First-principles data

EV93 gives the (0 0 1) facet of Sc3Te4 (space group C2/m, monoclinic) (18.8 Å film) a calculated band gap of 0.00 eV.
PBEsol gives CrFe2Rh (space group I4/mmm) (remark: doubtful) a magnetic moment of 0.60 μB/atom.
LDA predicts that SrCaYAgSe4 (space group P2/m, monoclinic) (remark: doubtful: it includes the strain energy of another functional's geometry) has an excess enthalpy over a mechanical mixture of P2/m Ca2YAgSe4 and P2/m Sr2YAgSe4 of -6.421 meV per atom.
PBEsol+SOC gives Pt_Cu in copper metasilicate (CuSiO3) (space group Pmma, orthorhombic) (1 in 6) (remark: not the ground state) a net magnetic moment of the simulation cell (spin only) of 4.977 Bohr magnetons, a largest local magnetic moment (spin contribution) of 0.633 Bohr magnetons and a maximum magnitude of the site-projected orbital moment of 0.083 Bohr magnetons.
PBEsol predicts that a (010)-oriented slab of In5P4Sb (about 11 Å thick ({110} on the underlying cubic axes), with As for the outermost P) has a calculated band gap of 0.42 eV.
HSE06 predicts that Ca2LaY (space group P4mm) (remark: doubtful: it includes the strain energy of another functional's geometry) has a ΔH_f of 0.05 eV per atom.
PBEsol gives YAg2Al2 (space group Fmmm) a density of states within about 0.4 eV of the Fermi energy of 0.505 states/eV per atom.
HSE06 predicts that Nb_Ti in TiIrGe (space group P-62c, hexagonal) (1 in 12) has a density of states within about 0.4 eV of the Fermi energy of 0.227 states/eV per atom.
HISS+SOC predicts that the (1 0 0) facet of CaLa2Pt2 (space group P4/mbm, tetragonal) (11.9 Å film) has a workfunction of 2.77 eV.
PBEsol gives La6PtSe5 (space group C2/m, monoclinic) (remark: without LO-TO splitting) an ω_max(Γ) of 179 cm^-1.
BLYP gives the (1 1 0) facet of NbPd (space group P4/mmm, tetragonal) (9.8 Å film) a workfunction of 3.87 eV.
PBEsol predicts that WMo (space group P4/nmm, tetragonal) has a density of states within about 0.2 eV of the Fermi energy of 0.553 states/eV per atom.
PBEsol predicts that Te3SeO8 (space group C2, monoclinic) has a static relative permittivity of 38.5.
PBEsol+DMFT predicts that vanadium at the Cr position in Cr4AgZnS8 (space group F-43m, cubic) (25% V) has a largest persistent d-electron local moment in the paramagnet of 3.040 Bohr magnetons and a largest instantaneous d-shell magnetic moment of 3.277 Bohr magnetons.
r²SCAN gives the (1 0 0) facet of RuSn2 (space group I4/mcm, tetragonal) (15.9 Å film) a surface formation energy of 1.15 J/m2.
MACE-MPA-0 (machine-learned potential) predicts that LaScRhSi2 (space group I-4m2, tetragonal) has a ΔH_f of -0.93 eV per atom.
WC gives the (0 0 1) facet of Fe13Si2 (space group C2/m, monoclinic) (14.0 Å film) a magnetic moment of 1.95 μB/atom.
PBEsol predicts that In3Ga2As4Sb (space group R3m, rhombohedral) has a V/N of 27.2 Å3/atom.
PBEsol+U predicts that the (1 1 0) facet of Fe2HfF8 (space group I-42m, tetragonal) (7.0 Å film) has a magnetic moment of 0.73 μB/atom.
SCAN gives the (100) surface of CuAl2AsSe2 (space group I-4m2) (9.9 Å film) (remark: doubtful: it includes the strain energy of another functional's geometry) a surface formation energy of 0.68 J/m2.
HISS gives H_i⁰ in Zr2O (space group P-31m, trigonal) (27-atom cell) a density of states within about 0.4 eV of the Fermi energy of 0.232 states/eV per atom.
LDA predicts that the (1 0 1) facet of Ti4GeSi (space group P4/mcc, tetragonal) (3.9 Å film) has a workfunction of 3.92 eV.
r²SCAN gives Al_B in a sheet of boron monoselenide (BSe) (1 in 32) an ionisation energy of 5.82 eV.
PBEsol gives In_Si in KLaSiSe4 (space group P2_1, monoclinic) (1 in 4) a substitution energy of 1.37 eV.